Simulation summary

NaAcSbH in P$\bar{6}$m2, No. 187, uniaxial strain ∥ [0001]: +2%, transverse dimensions constant
functional: SevenNet-l3i5+D3(BJ) (machine-learned potential)
remark: without LO-TO splitting
top zone-centre optical mode: 833 cm⁻¹